formula	symmetry	case	functional	remark	result
Lu₂WO₆	P2₁2₁2₁	W on the Lu site, on the 4a site, fractional coordinates 0.01, 0.1, 0.47	r²SCAN with HSE06 band edges	further charges may be stable	FWHM at 300 K of the luminescence from hole capture by a centre of charge +2 0.63 eV
KSc₂F₇	Cmmm	Hf substituting for Sc	r²SCAN with HSE06 band edges	further charges may be stable	FWHM at 300 K of the luminescence from hole capture by a centre of charge 0 0.79 eV
HfO₂ (hafnium oxide)	Pca2₁	Bi substituting for Hf	r²SCAN with HSE06 band edges	further charges may be stable	free-to-bound emission linewidth at 300 K (electron capture in charge state +1) 0.69 eV
Tb₃WO₆(BO₃)	P6₃	interstitial W	r²SCAN with HSE06 band edges	further charges may be stable	free-to-bound emission linewidth at 300 K (electron capture in charge state +5) 0.73 eV
BaW₂TeO₉	P2₁	Nb substituting for W, on the 2a site, fractional coordinates 0.28, 0.52, 0.26	r²SCAN with HSE06 band edges	-	free-to-bound emission linewidth at 300 K (electron capture in charge state 0) 0.72 eV
Sc₃Ga₅O₁₂	Ia3̄d	missing O atom	r²SCAN with HSE06 band edges	further charges may be stable	FWHM at 300 K of the luminescence from hole capture by a centre of charge 0 0.68 eV
Pb₂ZrTiO₆ (PZT 50/50)	R3m	Co interstitial	r²SCAN with HSE06 band edges	further charges may be stable	free-to-bound emission linewidth at 300 K (electron capture in charge state +3) 0.56 eV
B-Nb2O5	C2/c	Nb vacancy	r²SCAN with HSE06 band edges	-	free-to-bound emission linewidth at 300 K (electron capture in charge state +2) 0.72 eV
Al₁₇O₂₁N₃	P1	C substituting for O, on the 1a site, fractional coordinates 0.15, 0.9, 0.17	r²SCAN with HSE06 band edges	further charges may be stable	FWHM at 300 K of the luminescence from hole capture by a centre of charge -2 0.78 eV
NaBS₂O₈	P2/c	Cl substituting for O, 4g (0.16, 0.15, 0.99)	r²SCAN with HSE06 band edges	further charges may be stable	free-to-bound emission linewidth at 300 K (electron capture in charge state +1) 1.12 eV
LiVO₂(TeO₃)	P2₁2₁2₁	Co substituting for Li	r²SCAN with HSE06 band edges	further charges may be stable	FWHM at 300 K of the luminescence from hole capture by a centre of charge 0 0.67 eV
Ba3SrO4	Cmmm	V on Sr's site	r²SCAN with HSE06 band edges	further charges may be stable	FWHM at 300 K of the luminescence from hole capture by a centre of charge +2 0.68 eV
calcite-type indium borate	-	interstitial B	r²SCAN with HSE06 band edges	further charges may be stable	FWHM at 300 K of the luminescence from hole capture by a centre of charge +1 0.86 eV
Li₂HfO₃ (lithium hafnate)	C2/c	Nb substituting for Hf	r²SCAN with HSE06 band edges	-	FWHM at 300 K of the luminescence from hole capture by a centre of charge 0 0.75 eV
SrSc₂(SeO₃)₄	P1̄	Cl substituting for O, Wyck. 2i, x/a = 0.15, y/b = 0.65, z/c = 0.9	r²SCAN with HSE06 band edges	-	free-to-bound emission linewidth at 300 K (electron capture in charge state +1) 0.78 eV
Al₇BN₈	Cm	N on the Al site, 4b site (0.26, 0.25, 0.51)	DFT-HSE06	-	free-to-bound emission linewidth at 300 K (electron capture in charge state +1) 0.68 eV
corundum-type Mg₄Nb₂O₉	-	Nb on the Mg site, 4d site at (1/3, 2/3, 0.31)	r²SCAN with HSE06 band edges	-	FWHM at 300 K of the luminescence from hole capture by a centre of charge +2 0.72 eV
Hf₃O₃N₂	Cm	Nb substituting for Hf, on the 2a site, fractional coordinates 0.73, 0, 0.88	r²SCAN with HSE06 band edges	further charges may be stable	FWHM at 300 K of the luminescence from hole capture by a centre of charge 0 0.60 eV
cubic Sc2O3	Ia-3	interstitial Fe	DFT-HSE06	further charges may be stable	FWHM at 300 K of the luminescence from hole capture by a centre of charge +1 0.64 eV
Sr2GaTaO6	I4/m	W on Ta's site	r²SCAN with HSE06 band edges	further charges may be stable	FWHM at 300 K of the luminescence from hole capture by a centre of charge 0 0.70 eV
MgAl2O4 spinel	Fd-3m	V on Mg's site	r²SCAN with HSE06 band edges	-	free-to-bound emission linewidth at 300 K (electron capture in charge state +2) 0.85 eV
ZnSb2O4	P42/mbc	Te on Sb's site	r²SCAN with HSE06 band edges	further charges may be stable	FWHM at 300 K of the luminescence from hole capture by a centre of charge -1 0.57 eV
orthorhombic La₂TiO₅	-	Mn substituting for Ti	r²SCAN with HSE06 band edges	further charges may be stable	FWHM at 300 K of the luminescence from hole capture by a centre of charge -1 0.70 eV
La4Zr3O12	P1	Nb on Zr's site, site 1a at 0.72 0.41 0.88	r²SCAN with HSE06 band edges	-	FWHM at 300 K of the luminescence from hole capture by a centre of charge 0 0.68 eV